First-principles data

the gas-phase protolysis Al(CH3)2F + HF → Al(CH3)F2 + CH4 was studied in transition-state theory with Eckart tunneling on ωB97M-V//ωB97X-D3(BJ) (remark: this method missed its lab check on rates; overstated, as the saddle lies below the reactants), where its log10 of the reaction probability per collision (100 °C, high-pressure limit) equals -1.2, its log10 of the reaction probability per collision (200 °C, high-pressure limit) equals -1.8, its log10 of the reaction probability per collision (300 °C, high-pressure limit) equals -2.2 and its log10 of the reaction probability per collision (400 °C, high-pressure limit) equals -2.4.
Within HSE06-D3(BJ)//r2SCAN+rVV10, the reaction AsH3(g) + Cl* → AsH2* + HCl(g) (exchange with a surface group; the molecule's H atom bonds to the surface group's Cl atom, and the rest of the molecule stays on the surface) at a surface Ga atom on GaP(110), otherwise clean (H on an adjacent P atom, 1.25 nm² surface cell) (remark: its k-points omit Γ, so the gap may be too wide) is found to have a lowest unoccupied level of the slab (after the step, with any gaseous product gone, relative to vacuum) of -3.76 eV.
Within RPBE//rev-vdW-DF2, the reaction HN(CH3)2* → N(CH3)2* + H* on Pt(111) is found to have an activation barrier from the adsorbed reactant of 1.27 eV and an energy of the transition state relative to the gas-phase reactant of 0.78 eV.
One CH4 molecule in amorphous As2Se3 (at one cell's bottleneck, in a ring of 6 As and 5 Se atoms, centred 2.08 Å from the nearest atom of the undisturbed glass, closest contact H to As 2.60 Å) was studied in r2SCAN+rVV10 (remark: not checked against measurements; a learned potential made the glass; one of the path's saddles is unconfirmed, so the barrier may be too low; a lower path may be missing), where its barrier to permeation (highest point of the easiest path through the glass, relative to the free gas) equals 1.24 eV, its barrier to diffusion (highest point of the easiest path through the glass, relative to the lowest site) equals 1.25 eV and its zero-point correction to the barrier to permeation equals 0.09 eV.
Within HSE06 (relaxed in HSE06), interstitial H in amorphous In-Sn-O with an In/Sn atomic ratio of 5/1 (structure 1, 155 atoms per cell, E_F = E_C, μ = ½E(H₂)) (remark: a learned potential made the glass; not checked against measurements; includes a lasting rearrangement of the glass) is found to have a formation energy at the most stable site (charge -1, as a hydroxyl beside two trapped electrons) of 0.58 eV.
Within HSE06 on r2SCAN geometries, an O atom (bonded to 3 Ga; 2.38 Å from the defect) at an O vacancy with one H 4.1 Å away (charge +1; as H on metal; the missing O was bonded to 3 Ga; the metals nearest to the vacant site are Ga at 2.2 Å, Ga at 2.6 Å, Ga at 2.9 Å, Ga at 3.1 Å and Ga at 3.1 Å) in a-InGaO (In:Ga = 1:5) (remark: such values missed their lab check; a learned potential made the glass) is found to have a quadrupole coupling C_Q of ¹⁷O of 5.65 MHz.
Within r2SCAN molecular dynamics, one impact of a neutral 5 eV F atom on amorphous SiO₂ with 1.4 free OH groups per nm² (perpendicular impact on a slab at 0 K, lateral offsets of 0.34 Å from O lying 0.6 Å below the uppermost host atom and 1.46 Å from Si lying 1.2 Å below it, depth negative above that atom) (remark: the total energy wasn't well conserved; one trajectory, not a mean; a learned potential made the glass) is found to have a kinetic energy of the slab (at 87.7 fs) of 3.20 eV, a kinetic energy of the slab (at 120.3 fs) of 2.86 eV, a kinetic energy of the slab (at 160.6 fs) of 3.18 eV and a kinetic energy of the slab (at 199.6 fs) of 2.96 eV.
The etch step (*Ge)2GeF2 + Cl2(g) → (*Ge)GeClF2 + *GeCl (Cl2 breaking the Ge-Ge back bond; once the site has reacted with 1 F2) on Ge(111) with every top Ge atom bearing a single F (1.25 nm² supercell) was studied in r2SCAN+rVV10 (remark: this method missed its lab check on barriers; a lower path may exist; an adsorbed atom starts beneath the surface), where its activation barrier (from the adsorbed state) equals 0.66 eV, its transition-state energy (relative to the separated reactants) equals 0.41 eV and its overall barrier (largest rise from any state to a later one) equals 0.66 eV.
the gas-phase reaction SiHCl₂N(CH₃)₂ + HCl → SiCl₃N(CH₃)₂ + H₂ was studied in transition-state theory with Eckart tunneling on PW6B95-D3(BJ)//ωB97X-D3(BJ) (remark: the same calculation in ωB97M-V missed its lab check on rates), where its log10 of the rate constant in cm³ molecule⁻¹ s⁻¹ (100 °C, high-pressure limit) equals -34.0, its log10 of the rate constant in cm³ molecule⁻¹ s⁻¹ (200 °C, high-pressure limit) equals -29.7, its log10 of the rate constant in cm³ molecule⁻¹ s⁻¹ (300 °C, high-pressure limit) equals -26.8 and its log10 of the rate constant in cm³ molecule⁻¹ s⁻¹ (400 °C, high-pressure limit) equals -24.8.
Within HSE06, vanadium on the yttrium site in cubic yttrium oxide (space group Ia3̄, cubic) (Y site, CN = 6 (O), d_avg = 2.28 Å, M = 2 μB (q = 0), 3 μB (q = -1)) (remark: such barriers missed their lab check, and real ones can be far lower) is found to have a classical capture barrier from the configuration-coordinate curves (electron capture at charge 0) of 0.02 eV and a Marcus capture barrier (electron capture at charge 0) of 0.02 eV.
Within HSE06, the S_O defect in monoclinic gallium oxide (charge +3, spin 1/2, on the O site with 3 Ga at a mean 1.91 Å, about C1 symmetry, nucleus: Ga with 5 O at 1.89 to 2.03 Å and 1 S at 2.51 Å, 2.51 Å from the atom with the most spin) (remark: this charge is never the stable one) is found to have a net spin on the atom (in its Voronoi cell) of 0.011 electrons, a net s spin on the atom (in its PAW sphere) of -0.002 electrons, a net p spin on the atom (in its PAW sphere) of 0.001 electrons and a net d spin on the atom (in its PAW sphere) of 0.006 electrons.
Randomly placed Cl atoms on Al sites in Al3Ti (space group I4/mmm) (D022 structure, 6.2 per 100 lattice sites, or 8% of the Al sites) was studied in PBEsol, where its root-mean-square displacement of the atoms from their lattice sites equals 0.16 Å and its largest principal strain against the perfect crystal at equal volume (in any cell, uncertain by up to 2 points) equals 1.2 %.
Within rev-vdW-DF2, OOH adsorbed on Mo(110) with an O precoverage of 10.7 nm⁻² (supercell area of 1.12 nm²) (remark: this method missed its lab check on clean surfaces; a bond is so stretched that an adsorbate may be little more than its pieces; a pose with a barely broken bond is lower; includes a transfer of charge that depends on the cell, and is probably overstated; an adsorbed state may be short-lived; the layer has a lower arrangement that the search missed) is found to have a formation energy (against H2O(g) and H2(g)) of 1.85 eV.
Within HSE06, the Hf_Ge defect in α-quartz germanium dioxide (charge +1, spin 1/2, about C1 symmetry, nucleus: Ge with 4 O at 1.71 to 1.85 Å, 1.85 Å from the atom with the most spin) is found to have a quadrupole coupling eQVzz/h of ⁷³Ge of -63.9 MHz, a field-gradient asymmetry η of 0.09, a net spin on the atom (in its Voronoi cell) of -0.010 electrons, a net s spin on the atom (in its PAW sphere) of -0.004 electrons, a net p spin on the atom (in its PAW sphere) of -0.012 electrons and a net d spin on the atom (in its PAW sphere) of 0.001 electrons.
The Ni_Zr defect in monoclinic zirconia (space group P2₁/c, monoclinic) (spin magnetic moments of 2 and 1 μB in charge states 0 and -1, respectively) was studied in HSE06 (remark: the same atoms are lower as another defect; from an extrapolated curve; such values missed their lab check), where its relaxation energy (charge 0, from the geometry of charge -1) equals 1.25 eV and its Huang Rhys factor (charge 0, from the geometry of charge -1) equals 32.
Within rev-vdW-DF2, an ordered monolayer of the phosphonic acid C12H11O3P (R-PO(OH)2 → RPO3H* + H*, R = biphenyl-4-yl, H* on a surface anion) on bare GaN(10-10) (2.43 molecules per nm², 2 per cell) (remark: this kind of calculation missed its lab check; such tilts were far too large; protons moved, so the layer isn't quite the equation's product) is found to have a mean tilt of the tails from the surface normal of 58 degrees.
the gas-phase dissociation ScH(tBu)2⁺ → Sc(tBu)2 + H⁺ was studied in ωB97M-V//ωB97X-D3(BJ) (remark: not checked against measurements), where its dissociation energy at 0 K equals 10.04 eV.
An ordered monolayer of the amine C12H27N (R-NH2 → RNH2*, R = dodecyl) on unpassivated (110) face of rutile-structured TiO₂ (molecules packed at 5.23 per nm², 2 to a cell) was studied in rev-vdW-DF2 (remark: this kind of calculation missed its lab check; sensitive to the slab's thickness; such changes were mostly too negative; not every molecule is bonded to the surface), where its change in work function on coating (the step in the vacuum level, with no band bending) equals -1.78 eV.
F at the Σ9 (114)[1-10] symmetric tilt grain boundary in fcc Rh (0.82 solute atoms per nm²) was studied in RPBE (remark: the same calculation in r2SCAN missed its lab check), where its segregation energy from its most stable site in bulk Rh (negative if bound) (most stable site) equals -0.77 eV.
Within r2SCAN with half a core hole, an O atom (neighbours Ga at 1.85 Å (which has 4 O), Ga at 1.92 Å (4 O), Ga at 1.99 Å (4 O); 2.22 Å from the defect) at an O vacancy (charge +2; the missing O was bonded to 4 Ga; nearest metals Ga at 1.9 Å, Ga at 2.1 Å, Ga at 2.2 Å, Ga at 2.4 Å and Ga at 3.6 Å) in a-GaZnO (Ga:Zn = 5:1) (broadening = 1 eV, energy calibrated to expt. ZnO peak) (remark: not checked against measurements; a learned potential made the glass) is found to have a peak cross-section of the O K-edge absorption (1st of 2 peaks) of 1.36 Mb and a peak cross-section of the O K-edge absorption (2nd of 2 peaks) of 0.97 Mb.
Mg on Hf's site next to Sc on Hf's site in HfO2 (space group Pca21) (charge 0, spin 1/2, about C1 symmetry, nucleus: O with 2 Hf at 2.12 to 2.16 Å and 1 Mg at 2.43 Å, with the most spin) was studied in HSE06 (remark: a lower, rearranged state exists; the electron may be partly the host's own), where its principal ¹⁷O hyperfine value (smallest in size) equals 75.2 MHz, its principal ¹⁷O hyperfine value (middle in size) equals 76.5 MHz, its principal ¹⁷O hyperfine value (largest in size) equals -286 MHz and its core-polarization part of the isotropic ¹⁷O hyperfine coupling equals 103 MHz.
the Si–N bond-breaking reaction between OH⁻ and a cluster mimicking silicon nitride (SiF₃-NHSi(NH₂)₃) under aqueous conditions (explicit solvation by 3 further H2O, 1 mol dm⁻³ etchant, by an associative mechanism) was studied in r2SCAN-D4/SMD//B3LYP-D4 (remark: this method missed its lab check; in ωB97M-V/SMD it lies below a neighboring minimum, so is no barrier from that side), where its Gibbs energy of the third transition state relative to the separated reactants (H transfer, 25 °C) equals -32.4 kJ/mol.
An O atom (bonded to 3 In and 1 Zn; 3.10 Å from the defect) at an O vacancy (charge 0; the missing O was bonded to 2 In, 1 Ga and 1 Zn; nearest metals Ga at 1.6 Å, In at 1.9 Å, Zn at 2.3 Å, In at 2.7 Å and Ga at 3.0 Å) in amorphous In-Ga-Zn oxide (In:Ga:Zn = 1:1:2) was studied in r²SCAN (remark: such values missed their lab check; a learned potential made the glass; includes a lasting rearrangement of the glass), where its quadrupole coupling C_Q of ¹⁷O equals -3.02 MHz and its field-gradient asymmetry η equals 0.56.
charge-compensated Y-doped tetragonal HfO₂ (P42/nmc) with Y on 6.25% of cation sites and vacancies on 1.56% of O sites (in-plane cell vectors of the polar phase's (001) plane scaled by -2% biaxial strain, own orientation of lowest energy, one special quasi-random Hf₃₀Y₂O₆₃ cell) was studied in LDA (remark: the same calculation in r2SCAN+rVV10 missed its lab check), where its energy relative to the polar Pca21 film equals 15.8 meV per formula unit.